DFT results

According to r²SCAN, cubic ordered Cd0.75Hg0.25Te (P-43m, #215) has a highest Γ-point phonon frequency of the simulation cell of 144.1 cm^-1 and a mixing energy relative to CdTe and HgTe in the F-43m structure of 3.454 meV per atom.